Simulation summary

Task: estimate the PBEsol result for LiMgSn (space group F-43m, No. 216).
Answer: lattice constant a 6.357 Å, density 3.877 g/cm³, mean distance to the nearest neighbour 2.753 Å and shortest distance between two atoms 2.753 Å

Task: estimate the PBE result for W-site Ga (Ga_W) in a sheet of ordered W0.5Mo0.5S2 (16.7% Ga) (remark: doubtful).
Answer: net spin moment of the cell 0.421 μB and largest spin moment on one atom 0.092 μB

Q: What does HSE06 give for chalcopyrite CuGaSe2 (space group I-42d, No. 122)?
A: The calculated band gap is 1.35 eV.
As measured, it has a band gap of 1.68 eV (chalcopyrite).

Task: estimate the r²SCAN result for CoPt3Si4 (space group Cm, No. 8).
Answer: volume 14.1 Å³/atom

Task: estimate the LDA result for a sheet of BiSbS3 (space group C2/m) (2 layers).
Answer: calculated band gap 0.51 eV

Task: estimate the PBEsol result for a neutral Cu vacancy in Be4CuZn (space group F-43m) (48-atom cell).
Answer: density of states within about 0.4 eV of the Fermi level 0.153 states/eV per atom

Task: estimate the LDA result for the (100) surface plane of Ga2NaZn2 (space group I4/mmm, No. 139) (5.9 Å film).
Answer: surface energy 0.77 J/m2

Q: What does PBE give for TaSiC2 (space group P3m1)?
A: The density of states within about 0.4 eV of the Fermi level is 0.308 states/eV per atom.